Simulation summary

crystal & space group & case & method & result & experiment \\
\hline
tetragonal CsCu$_4$As$_3$ & P4/mmm & - & r2SCAN & density 6.123 g/cm³; mean distance to the nearest neighbour 2.559 Å; lattice constant a 4.058 Å; mean distance from the Cu site to its 9 nearest neighbours 2.672 Å & - \\
zincblende aluminum phosphide & F$\bar{4}$3m & - & GW (G0W0 from PBEsol) & theoretical smallest direct gap 4.147 eV & smallest direct gap = 3.62 eV (zincblende, 300 K, excitonic gap, photoluminescence) \\
tetragonal Gd$_2$CoGa$_8$ & P4/mmm & - & PBE+U & net moment 0.0 μB/atom & - \\
AlGaP$_2$S$_6$ & - & ultrathin sheet & PBE & ionization energy 5.1 eV & - \\